DFT results

crystal & case & functional & remark & NQCC C_Q for ¹⁷O [MHz] \\
\hline
am-InGaZnO4 & O atom (bonded to 2 In and 2 Zn; 3.19 Å from the defect) at an O vacancy (charge +2; the missing O was bonded to 2 Ga and 1 Zn; nearest metals Ga at 2.3 Å, Zn at 2.6 Å, Ga at 3.0 Å, Ga at 3.4 Å and Zn at 3.4 Å) & HSE06 on r²SCAN geometries & such values missed their lab check; a learned potential made the glass & 2.18 \\